{"compound": "orthorhombic SrZrSe3 (strontium zirconium selenide)", "space_group": "Pnma", "system": "(010) slab, slab thickness = 7.9 Å", "method": "N12", "conduction band minimum below the vacuum level [eV]": 3.7}
{"compound": "tetragonal Fe5Pt2Rh", "space_group": "I4/mmm", "method": "PBEsol", "density of states within about 0.4 eV of the Fermi energy [states/eV per atom]": 1.182, "spin polarization ratio near the Fermi energy [%]": -16.43, "maximum local spin moment [Bohr magnetons]": 2.770}
{"compound": "tetragonal Mg2Pt9Ru", "space_group": "P4/mmm", "system": "Ag_Pt (site 3 of 4), substitution level 1/18", "method": "r2SCAN", "substitution energy [eV]": 0.7}
{"compound": "NiAs-type SnCu", "system": "Re substituting for Sn, 1 in 16", "method": "mBEEF", "density of states within about 0.4 eV of the Fermi energy [states/eV per atom]": 0.403}